Computed values

When Li on the Pd site (Li_Pd) in L12 Pd3Ti (#221) (1 of 24 replaced) is calculated with PBEsol, the energy of substitution is 1.08 eV.
When Sb substituting for Sn in SrCaPd4Sn2 (P-6m2) (1 in 8) is calculated with SevenNet-l3i5 (machine-learned potential), the energy of substitution is -0.16 eV.